Simulation summary

1. orthorhombic NiCoB [Fmmm, orthorhombic]: DFT (PBE) average DOS within approximately ±0.2 eV of the Fermi level 0.856 states/eV per atom, spin polarization near E_F -25.97 %, maximum spin magnetic moment on a single atom 0.747 Bohr magnetons
2. Al [Fm-3m]: DFT-LDA average DOS within approximately ±0.2 eV of the Fermi level 0.369 states/eV per atom, mean Fermi speed 15.12 10⁵ m/s, G_H 36.36 GPa, Hill Young's modulus E_H 95.26 GPa, single-crystal elastic constant C11 128.9 GPa, single-crystal elastic constant C12 60.89 GPa; vs experiment: shear modulus 26 GPa (bulk), Young's modulus 71 GPa (face-centered cubic), C11 108 GPa (fcc), C12 62 GPa (fcc)
3. WTiO4 [Cmmm], +3% biaxial strain in the (010) plane: r2SCAN meta-GGA average DOS within approximately ±0.2 eV of the Fermi level 0.689 states/eV per atom, mean in-plane stress (negative in compression) 16.40 GPa
4. GeIn2S2Te2 [Imm2]: r2SCAN meta-GGA average DOS within approximately ±0.2 eV of the Fermi level 0.241 states/eV per atom
5. B2 MgSc, uniaxially strained by +1.6% along [110], zero transverse strain: MS2 average DOS within approximately ±0.2 eV of the Fermi level 1.059 states/eV per atom, mean Fermi speed 3.674 10⁵ m/s
6. hexagonal Hf3As2S3 [P-62m, hexagonal]: DFT (PBE) average DOS within approximately ±0.2 eV of the Fermi level 0.154 states/eV per atom
7. rhombohedral Al2PAs [R-3m, rhombohedral]: r2SCAN meta-GGA average DOS within approximately ±0.2 eV of the Fermi level 0.279 states/eV per atom, mean Fermi speed 7.088 10⁵ m/s
8. orthorhombic GdPd [Cmcm, orthorhombic]: DFT (PBEsol) average DOS within approximately ±0.2 eV of the Fermi level 0.761 states/eV per atom, mean Fermi speed 4.300 10⁵ m/s, spin polarization near E_F -11.82 %, maximum spin magnetic moment on a single atom 6.839 Bohr magnetons